formula  symmetry  case  functional  result
Au3GaSn  P21/m  (100) surface, 10.9 Å film  GAM  near-Fermi-level density of states (DOS, window half-width ≈ 0.2 eV) 0.324 states/eV per atom
Zr6AlC4  P21/m, #11  -  mBEEF  near-Fermi-level density of states (DOS, window half-width ≈ 0.4 eV) 0.341 states/eV per atom
Zr3Ni4Si2  P-62m, #189  -  PET-OMat-S (machine-learned potential)  enthalpy of formation -0.7 eV per atom
TaMoSe4  Pm, #6  2D sheet, 3 ML  rVV10  WF 5.6 eV
Cs2Li2TiSe4  C222  -  r2SCAN  enthalpy of formation -1.5 eV per atom
BeTe  R-3m  Se substituting for Te, 1 in 26  r2SCAN+D3(BJ)  cell parameter a 3.931 angstrom; c-axis length 20.79 angstrom; average nearest-neighbor distance at the 4-coordinate dopant site 2.265 angstrom; ΔV_atom/V_atom -0.787 %
TiAl3  -  slab cut parallel to the (111) plane, slab thickness of about 11 Å  r2SCAN  WF 4.5 eV
Nb3WMo2  -  (001) film, about 14 Å thick ({110} on the underlying cubic axes), with Si for the outermost Mo  r2SCAN  near-Fermi-level density of states (DOS, window half-width ≈ 0.2 eV) 0.728 states/eV per atom
PdNF  P-1, #2  -  HSE06  near-Fermi-level density of states (DOS, window half-width ≈ 0.4 eV) 0.136 states/eV per atom
LaCo2Zn5  Immm, #71  -  BEEF-vdW  near-Fermi-level density of states (DOS, window half-width ≈ 0.2 eV) 0.583 states/eV per atom
Ca8Mg2Rh  -  slab cut parallel to the (001) plane, ~13 Å thick, indexed on the ordered crystal's axes, outermost Ca replaced by Li  PBEsol  avg. NN distance rNN 3.027 angstrom; thickness between the outermost atoms 11.14 angstrom; first-neighbor distance from a substitutional site to the film's host atoms 2.530 angstrom
Mg4La5Al  P4/mmm, #123  -  PET-OMat-S (machine-learned potential)  lowest zone-center optical phonon frequency (negative if imaginary) 43.15 cm^-1